DFT results

DFT (PBEsol) predicts that SnMnNa2Br6 [R3, rhombohedral] has a largest spin moment on one atom of 4.438 μB.
DFT-LDA gives Ti4RhCo [P4/mmm] (remark: doubtful) a largest spin moment on one atom of 0.001 μB.
DFT (r2SCAN) gives sodium manganese orthosilicate [Pc, monoclinic] a largest spin moment on one atom of 4.178 μB.
rVV10 gives a two-dimensional (2D) nanosheet of Mn2GeI6 [P-31m, trigonal] (1 layer) (remark: not the ground state) a largest spin moment on one atom of 4.520 μB.
Hartree-Fock gives SrRuAlO6 [P312] a largest spin moment on one atom of 2.480 μB.
DFT (PBEsol) predicts that a (100)-oriented MnK2I5 surface [I4mm, tetragonal] (8.3 Å film) has a largest spin moment on one atom of 3.768 μB.
hybrid DFT (HSE06) predicts that V_As^{×} in NpAsSe [P4/nmm, tetragonal] (24-atom cell) has a largest spin moment on one atom of 3.582 μB.
optB88-vdW gives KBaVF6 [P3m1] a largest spin moment on one atom of 1.778 μB.
HSE12 predicts that thortveitite-type manganese(II) diarsenate (remark: not the ground state) has a largest spin moment on one atom of 4.634 μB.
B3LYP predicts that Pd_Ni in wolframite-type nickel(II) molybdate (1 in 4) has a largest spin moment on one atom of 1.681 μB.
r2SCAN+rVV10 predicts that Ga4Ag8Mg4OF27 [Pm, monoclinic] has a largest spin moment on one atom of 0.338 μB.
r2SCAN+D3(BJ)-ATM gives Mo_Nb in NbSc2LiO6 [R3, rhombohedral] (1 in 4) (remark: doubtful: differences from other cells or methods may come from unequal k-meshes, smearings or other settings) a largest spin moment on one atom of 0.525 μB.
DFT (r2SCAN) gives a (001)-oriented Co2CuAs2O8 surface [P-1, triclinic] (18.7 Å film) a largest spin moment on one atom of 2.639 μB.
DFT-LDA predicts that a (100)-oriented BiCuTlCl6 surface [C2, monoclinic] (10.4 Å film) has a largest spin moment on one atom of 0.449 μB.
When Cs3CoCl5 (I4/mcm) is measured, the ordered moment is 3.2 μB (tetragonal, for Co, neutron diffraction). r2SCAN+rVV10 predicts that Cs3CoCl5 [I4/mcm] has a largest spin moment on one atom of 2.557 μB.
HISS predicts that a (010)-oriented Bi2MnMgS4Br2 surface [C2/m, monoclinic] (7.8 Å film) (remark: not the ground state) has a largest spin moment on one atom of 4.586 μB.
LDA+U predicts that plutonium(III) chloride [P6_3/m, hexagonal] has a largest spin moment on one atom of 4.781 μB.
DFT (r2SCAN) gives ErNaRb2F6 [Fm-3m, cubic] a largest spin moment on one atom of 2.874 μB.
sX-LDA predicts that plutonium oxide chloride [P4/nmm, tetragonal] has a largest spin moment on one atom of 4.999 μB.
r2SCAN+rVV10 gives a (100)-oriented CoSrNa2O4 surface [I-4, tetragonal] (5.7 Å film) a largest spin moment on one atom of 1.997 μB.
vdW-DF-C09 gives PdIrCs2O6 [P-3m1, trigonal] (remark: not the ground state) a largest spin moment on one atom of 1.288 μB.
SOGGA predicts that a two-dimensional (2D) nanosheet of NpSeO5 has a largest spin moment on one atom of 1.096 μB.
DFT (r2SCAN) gives Rh substituting for Zn in Ag2ZnSiO4 [Pc] (1 in 4) (remark: doubtful: two programs disagree under PBEsol) a largest spin moment on one atom of 2.002 μB.
TASK gives a sheet of Na2UI6 [R-3] (2 layers) a largest spin moment on one atom of 2.275 μB.